Simulation summary

La2Ru4GeSb3 (P-4m2), on the lattice of La2Ni4GeSb3
functional: PBEsol
remark: doubtful
density of states within about 0.2 eV of the Fermi level: 0.644 states/eV per atom